Zn8TeSe7 [#216]; r2SCAN shifted to the HSE06 gap; long-wavelength refractive index 2.50; ε_∞ 6.27; refractive index at 589 nm 2.74; direct absorption edge (α = 1 μm⁻¹) 2.16 eV; theoretical offset of the absorption onset above the band gap 0.03 eV; direct absorption edge (α = 10 μm⁻¹) 3.64 eV
Ca2Ir2Ge2B [C2/m]; r²SCAN; worst-axis ρ_0λ 67.6 ×10⁻¹⁶ Ω m²